Calculated properties

Q: What does HSE06@PBE give for Al2GaInN4 (#6)?
A: The calculated VBM–CBM gap is 2.90 eV.

Task: estimate the WC result for the (010) surface of PtNiSi2 (Pmn21) (10.8 Å film).
Answer: density of electronic states g(E) within roughly 0.2 eV on either side of the Fermi level 0.328 states/eV per atom

Q: What does r2SCAN give for the (001) surface plane of MnP-type NiSi (#62) (11.0 Å thick film)?
A: The surface energy γ is 2.06 J m-2.

Q: What does WC give for the (010) surface plane of NbTi3CN3 (#8) (6.0 Å thick film)?
A: The vacuum work function is 3.32 eV.

Task: estimate the rVV10 result for a free-standing 2D crystal of BiScSb2Te6 (#8) (layer count 3).
Answer: average nearest-neighbor distance ⟨d_NN⟩ 3.003 Å, separation of the outermost nuclei along the surface normal 28.19 Å and mean interlayer distance 10.37 Å

Q: What does PBE give for Ga substituting for Zn in Mg2Zn2TeSe3 (Fmm2) (12.5% Ga)?
A: The unit cell dimension a is 8.501 Å, the b-axis lattice constant is 8.506 Å, the cell length c is 12.02 Å, the mean dopant–neighbour distance over the 4 closest atoms is 2.665 Å and the volumetric strain based on volume per atom is 1.304 %.

Task: estimate the LDA result for the (001) surface plane of InSc2N3 (#71) (9.6 Å thick film).
Answer: calculated E_g (direct) 0.676 eV

Task: estimate the LDA result for a neutral Sn-on-Te antisite in Sn2S2SeTe (#156) (biaxial ε_∥ = -0.75%, (0001) plane in the ordered lattice's basis, cell size 24 atoms).
Answer: density of electronic states g(E) within roughly 0.4 eV on either side of the Fermi level 0.338 states/eV per atom